Calculated properties

Task: estimate the DFT (PBE) result for Pb2BiTaO6 (P4/mmm, No. 123).
Answer: density of states N(E) averaged over approximately EF ± 0.2 eV 0.163 states/eV per atom